Calculated properties

compound & space group & case & theory & remark & result & measured \\
\hline
NiAgSrAs2 & I-4m2 & (001) plane strained biaxially by +2%, remaining dimensions unchanged & GGA-PBEsol & - & mean distance to the nearest neighbour 2.703 Å; shortest distance from Sr to its first shell of neighbours 3.338 Å; longest distance from Sr to its first shell of neighbours 3.420 Å & - \\
MoHf & Cmmm & - & GGA-PBEsol & without LO-TO splitting & highest zone-center phonon 179 cm-1 & - \\
PbMo6S8 Chevrel phase & - & +1.2% equibiaxial strain in (0001) & GGA-PBEsol & doubtful & density of states within about 0.4 eV of the Fermi level 0.490 states/eV per atom & - \\
CdCl2 (cadmium dichloride) & R-3m & - & r2SCAN+D3(BJ) & without LO-TO splitting & highest zone-center phonon 234 cm-1 & - \\
NbMoS2Se2 & P3m1 & - & GGA-PBE & doubtful: it includes the strain energy of another functional's geometry & formation energy -0.84 eV/atom & - \\
NiSnSbF7 & Cmcm & - & PBE+U & - & lattice constant a 6.687 Å; lattice constant b 11.25 Å; lattice constant c 7.916 Å & - \\
Ni4Ti3 & R-3 & - & LDA & - & density of states within about 0.4 eV of the Fermi level 0.902 states/eV per atom & - \\
PbZnCd3SeTe4 & C222 & - & rSCAN & doubtful: it includes the strain energy of another functional's geometry & formation energy -0.49 eV/atom & - \\
antifluorite rubidium(I) oxide & - & - & GGA-PBEsol & - & density 4.126 g/cm³; mean distance to the nearest neighbour 2.902 Å; lattice constant a 6.701 Å; mean distance from the O site to its 8 nearest neighbours 2.902 Å & density 4 g/cm³, a = 6.742 Å (cubic) \\
HfZrO4 & P21/m & +1% uniaxial strain along [100], other dimensions held & LDA & - & electron effective mass 0.83 m_e & - \\
Ta2O5 & Pbam & - & PBE0 & - & calculated band gap 4.78 eV & Ta2O5 (phase not stated): band gap 4.2 eV (300 K) \\
ZnGe2O5 & Cmcm & - & SevenNet-l3i5 (machine-learned potential) & - & lowest optical phonon at the zone centre (negative if imaginary) 92.51 cm⁻¹ & - \\